Calculations on interstitial Fe in monoclinic ZrO2 (P21/c) (in the lowest form on its migration path) with DFT-HSE06 (remark: not checked against measurements) yield a relaxation volume in charge state 0 of 7.1 Å3.
Calculations on the Zr–F complex (Zr_Al–F_O) in alpha-alumina (R-3c) (global-minimum configuration found for each charge state) with DFT-HSE06 (remark: not checked against measurements) yield an Ω_rel for q = +1 with EF at the valence-band maximum of 13.4 Å3 and a V_rel (q = +1, EF = CBM) of 21.6 Å3.
With DFT-HSE06, we obtain for the Sb–S complex (Sb_Si–S_Si) in diamond cubic silicon (global-minimum configuration found for each charge state) an Ω_rel for q = +1 with EF at the valence-band maximum of 10.2 Å3, a V_rel (q = +1, EF = CBM) of 7.4 Å3, a formation energy shift per percent of tensile biaxial (001) strain, q = +1, at EF = EV of -79 meV/%, a minimum ∂E_form/∂ε over orientations, uniaxial tension along [110] with lateral relaxation, charge state +1, Fermi level at Ev of -84 meV/% and a maximum strain derivative of the defect formation energy over orientations, uniaxial tension along [110], charge state +1, Fermi level at the VBM of 10 meV/%.
With DFT-HSE06, we obtain for the H–Y complex (H_i–Y_Hf) in monoclinic hafnium oxide (global-minimum configuration found for each charge state) (remark: not checked against measurements) an Ω_rel for q = +1 with EF at the valence-band maximum of 7.3 Å3 and a V_rel (q = +1, EF = CBM) of 7.4 Å3.
Calculations on the Sc–F complex (Sc_Hf–F_O) in HfZrO4 (HZO) (Pc) (ordered alloy, ground-state structure in each charge state) with DFT-HSE06 (remark: not checked against measurements) yield a relaxation volume in charge state 0 of 0.4 Å3, a rate of change of formation energy with (001) in-plane biaxial tensile strain at charge 0 of 7 meV/% and a formation energy change per unit tensile strain under [100] uniaxial stress, defect charge 0 of 2 meV/%.
With DD-r2SCAN, we obtain for Ga on Si's site next to Si on C's site in 4H-SiC (P63mc) (in its lowest form at each charge) (remark: not checked against measurements) a relaxation volume in charge state 0 of 18.1 Å3, a rate of change of formation energy with (001) in-plane biaxial tensile strain at charge 0 of -438 meV/%, a strain sensitivity of the defect formation energy under [100] uniaxial tensile stress, signed minimum over orientations (q = 0) of -237 meV/% and a maximum ∂E_form/∂ε over orientations, uniaxial tension along [100] with lateral relaxation, charge state 0 of -144 meV/%.
Calculations on the V_Si–Cl complex in CoSi (cobalt monosilicide) (P213) (Cl coordination: 7 Co + 3 Si) with DFT-r2SCAN (remark: rough, from a coarse k-mesh) yield a V_rel of 6.6 Å3.
Calculations on the Zn–Ti complex (Zn_Al–Ti_Al) in wurtzite aluminum nitride (P63mc) (global-minimum configuration found for each charge state) with DFT-HSE06 (remark: not checked against measurements) yield an Ω_rel for q = -1 with EF at the valence-band maximum of 8.8 Å3, a V_rel (q = -1, EF = CBM) of 1.8 Å3, a formation energy shift per percent of tensile biaxial (001) strain, q = -1, at EF = EV of -337 meV/%, a minimum ∂E_form/∂ε over orientations, uniaxial tension along [100] with lateral relaxation, charge state -1, Fermi level at Ev of -122 meV/% and a maximum strain derivative of the defect formation energy over orientations, uniaxial tension along [100], charge state -1, Fermi level at the VBM of -115 meV/%.
With DFT-HSE06, we obtain for Pd on Ga's site in zinc-blende GaP (F-43m) (in its lowest form at each charge) (remark: the spin is unsure; not checked against measurements) a relaxation volume in charge state 0 of -0.7 Å3, a rate of change of formation energy with (001) in-plane biaxial tensile strain at charge 0 of 4 meV/% and a formation energy change per unit tensile strain under [110] uniaxial stress, defect charge 0 of 2 meV/%.
With DFT-r2SCAN, we obtain for S trapped at a vacancy of Si in WSi2 (I4/mmm) (S next to 5 W and 9 Si) (remark: rough, from a coarse k-mesh) a V_rel of 0.9 Å3.
Calculations on the vacancy–Be complex (V_B–Be_B) in cubic boron arsenide (global-minimum configuration found for each charge state) with DFT-HSE06 (remark: the spin is unsure; not checked against measurements) yield an Ω_rel for q = -1 with EF at the valence-band maximum of 2.1 Å3, a V_rel (q = -1, EF = CBM) of 3.2 Å3, a lower bound over defect orientations of the formation energy change per unit tensile biaxial strain in the (001) plane, charge -1, Fermi level at VBM of -119 meV/%, a largest (most positive) strain derivative of the formation energy among defect orientations, (001) biaxial tension, charge state -1, Fermi level at the valence band maximum of 150 meV/%, a minimum ∂E_form/∂ε over orientations, uniaxial tension along [110] with lateral relaxation, charge state -1, Fermi level at Ev of -63 meV/% and a maximum strain derivative of the defect formation energy over orientations, uniaxial tension along [110], charge state -1, Fermi level at the VBM of 154 meV/%.
Calculations on the P–C complex (P_In–C_P) in ZB indium phosphide (global-minimum configuration found for each charge state) with DD-r2SCAN yield an Ω_rel for q = +1 with EF at the valence-band maximum of -41.2 Å3, a V_rel (q = +1, EF = CBM) of -27.2 Å3, a formation energy shift per percent of tensile biaxial (001) strain, q = +1, at EF = EV of 166 meV/%, a minimum ∂E_form/∂ε over orientations, uniaxial tension along [110] with lateral relaxation, charge state +1, Fermi level at Ev of 73 meV/% and a maximum strain derivative of the defect formation energy over orientations, uniaxial tension along [110], charge state +1, Fermi level at the VBM of 92 meV/%.
With DFT-r2SCAN, we obtain for the rearranged defect that replaces one Al with Cl in Au-Al compound AuAl (P21/m) (angle between the a and c axes of 92°) a relaxation volume in a 240-site supercell of 12.7 Å3, a distance from the point-defect atom to the closest aluminum atom of 2.31 Å and a Q_Bader(Cl), defect atom of -0.93 e.
With DD-r2SCAN, we obtain for the F–Sn complex (F_i–Sn_In) in cubic indium oxide (global-minimum configuration found for each charge state) (remark: not checked against measurements) a relaxation volume in charge state 0 of 3.7 Å3, a biaxial strain coefficient of the defect formation energy ((001) plane, tensile positive), lowest value over all orientations, charge state 0 of -52 meV/%, a biaxial strain coefficient of the defect formation energy ((001) plane, tensile positive), highest value over all orientations, charge state 0 of -33 meV/%, a strain sensitivity of the defect formation energy under [110] uniaxial tensile stress, signed minimum over orientations (q = 0) of -48 meV/% and a maximum ∂E_form/∂ε over orientations, uniaxial tension along [110] with lateral relaxation, charge state 0 of 19 meV/%.